DFT results

hybrid DFT (HSE06) run on InBNSb (P3m1, no. 156) finished: theoretical energy band gap = 0.00 eV